First-principles data

Task: estimate the DD-PBE0 result for interstitial O in amorphous In-Ga-Zn-O with an In:Ga:Zn atomic ratio of 3:2:1 (at a site where it rests at charge 0 as a peroxide ion, with O bonded to Ga at 1.88 Å, In at 2.26 Å, and O bonded to In at 2.10 Å, In at 2.24 Å, Fermi level at the conduction band minimum, against ½O2) (remark: a learned potential made the glass; not checked against measurements, and a related check on crystals missed; one site in one model).
Answer: energy required to form the defect in charge state 0 0.75 eV and energy required to form the defect in charge state -2 -1.70 eV

Task: estimate the optB88-vdW//rev-vdW-DF2 result for the reaction Pt(acac)2(g) + 3/2 SiH(CH3)3(g) → Pt(s) + 3/2 SiH3OC(CH3)(CHC(CH3)(O))(g) + 1/2 CH3C(CH2)OH(g) + 5/2 C2H4(g) + 1/2 HCHO(g) (acac: acetylacetonate) (remark: this method missed its lab check, putting depositions too far uphill).
Answer: ΔE_rxn (electronic) 3.15 eV, free energy of reaction, ΔG_r, at 200 °C and a partial pressure of 1 bar for each gas 0.95 eV, free energy of reaction, ΔG_r, at 300 °C and a partial pressure of 1 bar for each gas 0.56 eV and free energy of reaction, ΔG_r, at 400 °C and a partial pressure of 1 bar for each gas 0.17 eV

Q: What does ωB97M-V/SMD//B3LYP-D4 give for F⁻-induced Si–Ge bond scission in the SiGe model cluster Si(OH)F2-GeH3 in water (3 further explicit waters, etchant at 1 mol/L, associative path) (remark: this method missed its lab check; in ωB97M-V/SMD it lies below a neighboring minimum, so is no barrier from that side)?
A: The first transition-state free energy referenced to the reactants at infinite separation (silicon–fluorine bond formation, 25 °C) is 14.8 kJ/mol, the relative Gibbs energy of the third transition state (hydrogen transfer, 25 °C, separated reactants = 0) is 26.2 kJ/mol and the ΔG_TS4 relative to the sum of the isolated reactants (H transfer, T = 25 °C) is 35.4 kJ/mol.

Task: estimate the r2SCAN+rVV10 result for MgCp2 adsorbed on bare monoclinic HfO2(001) (coverage 0.95 per nm², intact) (remark: partly dissociated, with a bond stretched by over 18%; the surface is metastable, as it has a lower form; a bond of the surface opens).
Answer: slab deformation energy 1.19 eV, deformation energy of the adsorbate 2.26 eV, interaction energy of the strained adsorbate and surface in the distortion/interaction analysis -6.38 eV and nonlocal dispersion contribution to the adsorption energy -0.74 eV

Q: What does LAK on r2SCAN geometries give for an O atom (bonded to 2 Ga and 1 Zn at 1.83 to 2.03 Å) in amorphous Ga-Zn mixed oxide with a molar Ga-to-Zn ratio of 1:1 (defect-free, quenched sample 5) (remark: such values missed their lab check; a learned potential made the glass)?
A: The nuclear quadrupole coupling constant C_Q of ¹⁷O is -2.78 MHz.

Q: What does r2SCAN-D4/SMD//B3LYP-D4 give for the aqueous-phase hydrolysis of the Ge-O linkage by water in the Ge(OH)-OGeOH cluster representing GeO (3 further explicit waters, in pure water, associative path) (remark: this method missed its lab check)?
A: The effective activation Gibbs energy at 25 °C (maximum rise above the lowest preceding minimum, reactants included) is 25.7 kJ/mol and the common logarithm of the transition-state theory (TST) rate per bond per second in pure water at 25 °C is 8.3.

Task: estimate the r2SCAN result for interstitial O near the interface of amorphous SiO2 on amorphous InGaZnO4 (model 2) (4.0 Å into the amorphous InGaZnO4 from interface 2, bonded to 2 In + 1 Zn at charge +2, bonded to 2 In + 1 Zn at charge -2, Fermi level at the VBM of amorphous InGaZnO4, against O2 molecules) (remark: one site in one model; the defect moves or rebonds away from this site; not converged with the cell's size; its depth differs with its charge; not checked against measurements).
Answer: formation energy of the -1 charge state 1.74 eV

Q: What does DD-r2SCAN give for Pd on In's site in bixbyite In2O3 [Ia-3] (on the In site with 6 O neighbours at a mean 2.18 Å, net spin 0 μB at charge +1 and 1 μB at charge 0) (remark: such values missed their lab check)?
A: The vertical photoionization energy for electron emission from charge state 0 is 2.21 eV.

Task: estimate the r2SCAN-D4//ωB97X-D3(BJ) result for the gas-phase protolysis NiCp2 + CH3SH → Ni(CH3S)Cp + CpH (remark: the same calculation in ωB97M-V missed its lab check on activation energies; the saddle lies below the separated products).
Answer: transition-state enthalpy relative to the separated reactants at 298 K for the triplet pathway 45.3 kJ/mol

Q: What does rev-vdW-DF2 give for an ordered monolayer of the thiol C6H6S (R-SH → RS* + H*, R = phenyl, H* on a surface anion) on clean hexagonal La2O3(0001) (3.74 molecules per nm², 2 per cell) (remark: this kind of calculation missed its lab check; such tilts were far too large; includes a rearrangement of the surface)?
A: The average tail tilt angle from the surface normal is 25.5 degrees.

Q: What does HSE06 give for Si_Ga-O_As in gallium arsenide (charge -1, spin 1/2, about Cs symmetry, nucleus: Ga with 4 As at 2.46 to 2.48 Å, 4.48 Å from the atom with the most spin, mean of 2 alike) (remark: this charge is never the stable one)?
A: The integrated spin magnetization in the atom's Voronoi volume is 0.029 electrons, the N_s↑ − N_s↓ in the atom's PAW sphere is 0.011 electrons, the p-orbital spin population in the atom's PAW sphere is 0.011 electrons and the d contribution to the site's PAW-sphere spin magnetisation is 0.002 electrons.

Q: What does HSE06 give for Ca_Al in aluminum nitride (charge +1, spin 1, about Cs symmetry, nucleus: Al with 4 N at 1.85 to 1.94 Å, 1.94 Å from the atom with the most spin, mean of 2 alike) (remark: the isotropic part lacks core polarization)?
A: The smallest-magnitude principal component of A(²⁷Al) is -10.2 MHz, the aluminum-27 A-tensor principal value ranked second by magnitude is -11.5 MHz and the largest-magnitude principal value of the ²⁷Al hyperfine tensor is -11.8 MHz.

Q: What does rev-vdW-DF2 give for CHOH adsorbed on O-precovered Ru(0001) with 9.8 O atoms per nm² (1.02 nm² cell) (remark: this method missed its lab check on clean surfaces; an adsorbed state may be short-lived)?
A: The ΔΔE_ads vs. clean surface (positive = weaker binding) is 0.18 eV.

Q: What does HSE06 on r2SCAN geometries give for a Ga atom (bonded to 4 O; 3.67 Å from the defect) at interstitial H (charge +1; as a hydroxyl; nearest metals In at 2.5 Å, Zn at 2.5 Å, Zn at 2.5 Å, Ga at 2.8 Å and Zn at 3.1 Å) in am-InGaZnO4 (remark: such values missed their lab check; a learned potential made the glass)?
A: The C_Q (e²qQ/h) of ⁷¹Ga is 27.0 MHz.

Task: estimate the ωB97X-D3(BJ) result for the reactant adduct in the vapor-phase protolysis step Sn(CH3)(OH)3 + H2O → Sn(OH)4 + CH4 (singlet).
Answer: hydrogen–carbon distance for the bond that the reaction forms 3.67 Å and H–C Mayer BO (bond made in the reaction) 0.00

Task: estimate the r2SCAN+rVV10 result for the 8-formula-unit perovskite CaTiO3 cell containing 1 In and 1 Nb in place of Ti atoms (lowest arrangement found, stress-free, space group P1) (remark: not checked against measurements).
Answer: O contribution to the valence band maximum 0.87, In contribution to the valence band maximum 0.08, Ti weight at the conduction band minimum (CBM) 0.76, Nb weight at the conduction band minimum (CBM) 0.18 and O weight at the conduction band minimum (CBM) 0.05

Task: estimate the binary-encounter-Bethe (BEB) theory on Hartree-Fock orbitals with an ωB97M-V threshold result for gaseous LaCl2(NEt2) (name: dichloro(diethylamido)lanthanum) (remark: not checked against measurements).
Answer: maximum of the total ionization cross section σ_ion(E) for electron collisions 24.0 Å² and electron energy at which the ionization cross section peaks 72 eV

Q: What does r2SCAN on r2SCAN+rVV10 geometries give for 2H-MoSe2 (P63/mmc) with Sn on 4.17% of the Mo sites (6.7×10²⁰ cm⁻³) (bulk layered crystal, periodic array of neutral dopants, at the undoped r2SCAN+rVV10 lattice, no spin-orbit coupling) (remark: not checked against measurements)?
A: The shift on doping of the fourth-lowest level into which the conduction band edge splits (majority spin) is 0.178 eV and the spectral weight of the fourth-lowest level into which the conduction band edge splits (majority spin) is 17 %.

Task: estimate the RPBE//rev-vdW-DF2 result for the reaction C5H6* → C5H5* + H* on the Ir(100) surface.
Answer: activation barrier relative to the adsorbed reactant 0.40 eV and energy of the activated complex relative to the reactant in the gas phase -1.20 eV

Q: What does HSE06 ΔSCF on r2SCAN+rVV10 geometries give for a Ru atom (in a molecule with no bond to the surface; bonded to 10 C) of intact adsorbed RuCp2 on hydroxylated α-Al2O3(0001), with 15.3 bridging OH per nm² (coverage 0.73 per nm²) (remark: its lab check passed, but had no case like this; its calibration, in a metal, may not carry over; less sure for a transition metal in a compound)?
A: The Ru 3d5/2 binding energy (referenced to the vacuum level of the adsorbate-free surface, calibrated to one measured line) is 284.92 eV.

Q: What does PBEsol give for a random distribution of W on the Al sublattice of nickel monoaluminide [Pm-3m] (11.8 per 100 lattice sites, or 24% of the Al sites)?
A: The typical nearest-neighbour W–W separation is 2.61 Å, the typical nearest-neighbor distance from W to Al is 2.85 Å, the typical nearest-neighbor distance from W to Ni is 2.49 Å, the typical nearest-neighbour Al–Al separation is 2.82 Å, the typical nearest-neighbor distance from Al to Ni is 2.44 Å and the typical nearest-neighbour Ni–Ni separation is 2.75 Å.

Task: estimate the HSE06 (relaxed in HSE06) result for interstitial H in amorphous In-Al-Zn-O with an In:Al:Zn atomic ratio of 3:1:2 (remark: a learned potential made the glass; not checked against measurements; the RPA puts such levels lower in energy).
Answer: site-to-site standard deviation of the charge transition level ε(+1/-1) with the -1 state restricted to the hydride 0.20 eV

Q: What does DD-r2SCAN give for Fe_Ga-F_O in β-gallium oxide [C2/m] (in its lowest form at each charge) (remark: the pair may not be bound; the supercell may bias an open shell's anisotropy; not checked against measurements)?
A: The lowest principal value of the elastic dipole tensor for q = +2, E_F = E_VBM (positive = expansive) is -2.4 eV, the intermediate principal value of the elastic dipole tensor (positive = expansive) for charge state +2, Fermi level at the VBM is 1.4 eV and the P_1 in the +2 charge state for E_F = E_v (elastic dipole principal values ordered P_1 ≥ P_2 ≥ P_3, positive for dilatation of the crystal) is 6.6 eV.

Task: estimate the r2SCAN result for Mg substituting for Al at the Σ5 (310)[001] symmetric tilt grain boundary in L12 Al3Sc (substituting on the most compressed Al site, one solute atom per 1.06 nm²) (remark: not checked against measurements).
Answer: solute segregation energy, referenced to a substitutional site in bulk Al3Sc (negative values favour segregation) 0.33 eV

Task: estimate the PBEsol result for a single Ir adatom at a B step (with a triangular microfacet) of Os(0001) (remark: the same calculation in r2SCAN+rVV10 missed its lab check on metal adatoms).
Answer: adsorption energy at the step foot, relative to the free atom (negative = bound) -7.875 eV

Q: What does HSE06 give for V_B-O_N in c-boron nitride (charge +1, spin 3/2, about C3v symmetry, nucleus: B with 4 N at 1.53 to 1.57 Å, 1.53 Å from the atom with the most spin, mean of 3 alike) (remark: a state with opposed spins is lower; not HSE06's ground state; in a test radical the isotropic part was over 25% off the all-electron value)?
A: The ¹¹B isotropic HFCC is -7.56 MHz and the A_dip(¹¹B) (A∥ = A_iso + 2A_dip) is 1.11 MHz.

Q: What does r2SCAN+rVV10 give for a neutral Y atom on Ga's site in hydrogen-covered GaN(000-1) (H on three top atoms in four, 1.05 nm² cell) (remark: this method missed its lab check)?
A: The subsurface segregation energy from layer 6 to layer 2, negative if favored is -0.23 eV.

Task: estimate the PBEsol at r2SCAN's lattice result for N_O-C_O in m-zirconia (charge +3, at a 3-fold site of O, C1 symmetry).
Answer: carbon–nitrogen bond distance in the defect center 1.189 Å

Task: estimate the r2SCAN+rVV10 result for the band of the Si-H stretch of SiH bonded to three Rh (one mode per cell) at the reacting site before the step SiH3* → SiH2* + H* (earlier: SiH4 dissociates at its bond to H) on uncovered (111) face of rhodium (1.0 nm² cell) (remark: such values missed their lab check in r2SCAN+rVV10; two H had left the Si atom beforehand, which the equation doesn't show).
Answer: harmonic normal-mode frequency 2167 cm^-1, Morse-corrected vibrational frequency 2086 cm^-1 and harmonic frequency with H replaced by D 1561 cm^-1

Task: estimate the HISS result for O interstitial in amorphous In-Zn-O (In:Zn = 1:3) (at a site where it rests at charge 0 as a peroxide ion, with O bonded to Zn at 1.98 Å, Zn at 2.04 Å, Zn at 2.42 Å, and O bonded to Zn at 1.98 Å, Zn at 2.04 Å) (remark: a learned potential made the glass; not checked against measurements, and a related check on crystals missed; a single hole may be bound too weakly; one site in one model; includes a lasting rearrangement of the glass).
Answer: effective two-electron correlation energy (U_eff) -1.21 eV

Task: estimate the LAK on r2SCAN geometries result for an O atom (bonded to 2 Ga and 1 Zn at 1.82 to 2.28 Å) in amorphous Ga-Zn oxide (Ga:Zn = 5:1) (defect-free, quenched sample 5) (remark: such values missed their lab check; a learned potential made the glass).
Answer: nuclear quadrupole coupling constant C_Q of ¹⁷O 4.61 MHz

Q: What does binary-encounter-Bethe (BEB) theory on Hartree-Fock orbitals with an ωB97M-V threshold give for gaseous VH3 (name: vanadium trihydride) (remark: not checked against measurements; its ionization threshold is unsure)?
A: The total ionization cross section at an incident electron energy of 10 eV is 0.0223 Å², the total ionization cross section at an incident electron energy of 12 eV is 0.231 Å² and the total ionization cross section at an incident electron energy of 15 eV is 1.24 Å².